compound & symmetry & case & method & remark & result \\
\hline
(111)-oriented fluorite-type neptunium dihydride surface & - & film 14.8 angstroms in thickness & GGA-PBEsol & not the ground state & surface energy 1.11 J/m² \\
La2Ni4P3 & I-4m2 & neutral La interstitial, supercell size: 36 atoms & AM05 & - & density of states within about 0.4 eV of the Fermi level 0.406 states/eV per atom \\
CoPdNi2 & P3m1 & - & GGA-PBEsol & - & volume 11.7 Å³ per atom \\
K3OBr & P4/mbm & - & mBEEF & doubtful: it includes the strain energy of another functional's geometry & energy of formation -1.54 eV per atom \\
Y3MnAlS7 & P63 & P incorporated on the S sublattice (site 3 of 3), substituted fraction x = 1/14 & DFT-LDA & not the ground state; doubtful: the moment doesn't fit the electron count, so bands are partly filled on this k-mesh & net spin moment of the cell 8.5 μB; largest spin moment on one atom 3.834 μB \\
ZrTeS4 & C2/m & nanosheet, 1L nanosheet & HSE06+D3 & - & ionization potential 6.33 eV \\
Se5S3 & P1 & - & TASK & doubtful & hole mass (harmonic mean over directions) 0.332 m_e \\
LiRhS2 & P-3m1 & (10-10) surface, 9.3 Å film & HSE & - & ionization potential 5.87 eV \\
ordered Mg0.25Hg0.25Zn0.5Te & I-42m & - & DFT-LDA & - & calculated band gap 0.74 eV \\
Zr2Nb2C3 & R3m & neutral Nb vacancy (3-fold site), 28 atoms per supercell, pure elements as reference & vdW-DF3-opt1 & doubtful: it includes the strain energy of another functional's geometry & defect formation energy 3.70 eV \\
Zr2MoSi2 & P4/mbm & neutral Mo vacancy, supercell size: 30 atoms & DFT-LDA & - & density of states within about 0.4 eV of the Fermi level 0.447 states/eV per atom \\
(100)-oriented Ca2ZnN2 surface & I4/mmm & film 3.6 angstroms in thickness & r²SCAN & - & ionization potential 1.90 eV \\